Crystal & Symmetry & Case & Functional & Remark & Result \\
\hline
SiC & P6$_{3}$mc & S_C at the (0001) double Shockley stacking fault (2SSF) of type (6,2), 4H polytype, Zhdanov notation read towards the Si face, charge state 0 & r²SCAN (VASP) & the charge may not stay on the guest & defect relaxation volume away from the fault, in the bulk-like region 11.1 Å^3 \\
dissociative electron capture by gaseous WCl$_{4}$(OH) to give WCl$_{3}$(OH) + Cl⁻ & - & - & r²SCAN-D4//ωB97X-D3(BJ) & not checked against measurements & thermochemical onset at 0 K -0.18 eV \\
single Li atom on freestanding monolayer 1H-TaS$_{2}$ with a V_Ta defect & - & - & r²SCAN+rVV10 on rev-vdW-DF2 geometries & this method missed its lab check; noisy, as this method makes the sheet falsely magnetic & binding energy at the most stable site, relative to the free atom (positive = bound) 4.19 eV; E$_{TS}$ (through-sheet penetration, free atom = 0) -3.62 eV; energy of the lowest-energy site referenced to the adatom on the pristine sheet -0.67 eV; energy of the penetration transition state referenced to the adatom on the pristine sheet -0.10 eV \\
CoSi2 & Fm-3m & dissolved Cu, rich limits set by the pure elements or spontaneous vacancies, ignoring other compounds & DFT (r2SCAN) & this method missed its lab check; this route is in doubt & equilibrium activation energy Q for diffusion via Co vacancies in the Co-rich limit, measured from its lowest-energy site 5.26 eV; equilibrium E$_{a}$ for Si-vacancy-assisted diffusion from the ground-state site, Co-rich 3.49 eV; equilibrium E$_{a}$ for Co-vacancy-assisted diffusion from the ground-state site, Si-rich 3.56 eV; equilibrium activation energy Q for diffusion via Si vacancies in the Si-rich limit, measured from its lowest-energy site 5.48 eV \\
InAs (F-43m) with Zn on 1.56% of the In sites (2.8×10²⁰ cm⁻³) & - & periodic array of neutral dopants, at the undoped r2SCAN+rVV10 lattice, no spin-orbit coupling & LAK on r²SCAN geometries & the same calculation in HSE06 missed its lab check & energy upshift ΔE of the fundamental absorption edge 0.229 eV; optical effective mass of holes m*$_{opt}$ 0.490 m0; unscreened plasma frequency 0.884 eV \\
a-Al$_{2}$O$_{3}$ with OH coverage of 7.2 nm⁻² & - & surface O atom (bonded to 2 Al, and to C of the adsorbate; 1.9 Å below the adsorbate-free surface's top heavy atom) beside intact adsorbed CF2, θ = 0.90 nm⁻² & HSE06 ΔSCF on r²SCAN+rVV10 geometries & its lab check passed, but had no case like this; one small patch, and a learned potential made the glass; the surface is metastable, as it has a lower form; at best metastable, as a reacted form is lower; a bond of the surface opens & E$_{B}$(O 1s) (adsorbate-free surface E$_{vac}$ = 0, calibrated to one experimental line) 537.30 eV; O 1s binding energy shift relative to the substrate peak 1.31 eV \\
gaseous AcOEt & - & name: ethyl acetate & CCSD(T)//ωB97X-D3(BJ) & not checked against measurements; not a one-electron transition, so may not be a spectrum's first strong band; the ion is at best metastable & vertical detachment energy of the anion (weakly bound fragments) 3.96 eV \\
isolated neutral N–Bi diatomic system & - & lowest state found, φ defined by V(r) = (Z_1Z_2e²/4πε_0r)φ(r) & scalar-relativistic r²SCAN & not checked against measurements & Coulomb screening factor for atoms 0.5 Å apart 0.0569; Coulomb screening factor for atoms 0.6 Å apart 0.0386; Coulomb screening factor for atoms 0.7 Å apart 0.0265 \\